Simulation summary

At the r2SCAN level, germanium at the cadmium position (Ge_Cd) in zinc-blende cadmium telluride (F-43m) (in the q = 0 charge state) (remark: such values missed their lab check, which had only other elements) shows an initial-state Te 3d BE shift vs. the perfect crystal (avg. of 4 atoms, 2.9 Å from defect center) of 0.01 eV, an initial-state Cd 3d BE shift vs. the perfect crystal (avg. of 3 atoms, 4.6 Å from defect center) of 0.01 eV, an initial-state Cd 3d BE shift vs. the perfect crystal (avg. of 8 atoms, 4.7 Å from defect center) of 0.01 eV, an initial-state Te 3d BE shift vs. the perfect crystal (avg. of 3 atoms, 5.4 Å from defect center) of 0.01 eV and an initial-state ΔBE(Te 3d) vs. defect-free crystal (single atom at r = 5.5 Å from defect center) of 0.01 eV.